Simulation summary

MnGe₂Se₄ in Pnma by r²SCAN → average volume per atom 25.5 Å³ per atom
Hf₃₆SnSi₁₇C₁₈ in P-6m2 by r²SCAN → average volume per atom 15.6 Å³ per atom